Calculated properties

Compound  System  Theory  Remark  F dissociation energy to interstitial F 5.5 Å into a-Al2O3, EF at the CBM of a-ZrO2 [eV]
near-interfacial V_O defect with one F atom added, a-ZrO2 on a-Al2O3  d_int = 0.1 Å (in a-Al2O3, from interface #1)  DFT (r2SCAN)  one site in one model; not checked against measurements  0.63